Simulation summary

We ran r²SCAN+rVV10 on Ca6BiAsN2 [P4/mmm] and found that its crystallographic density D_x is 4.16 g/cc, its energy relative to competing phases is 8 meV per atom and its cohesive energy is 4.13 eV atom⁻¹.